Calculated properties

perovskite PbTiO3, (110) film at 0% biaxial strain, space group P1 | DFT (PBEsol) (remark: not checked against measurements) | elastic strain energy relative to the stress-free state: 29.0 meV per formula unit | average in-plane normal stress (positive in tension): 2.4 GPa